First-principles data

r²SCAN+rVV10 gives non-polar orthorhombic (Pbcn) HfO2 with C on 1.56% of the anion sites and compensating vacancies on 1.56% of the O sites (stress-free, Hf32CO62 cell) a mean Bader charge of Hf of 2.72 e, a mean Bader charge of O of -1.37 e and a mean Bader charge of C of -2.05 e.
r²SCAN+rVV10 gives monoclinic HfO<sub>2</sub>:Se (P21/c, Se on 1.56% of anion sites) (stress-free, Hf32O63Se cell) a mean Bader charge of Hf of 2.71 e, a mean Bader charge of O of -1.36 e and a mean Bader charge of Se of -1.05 e.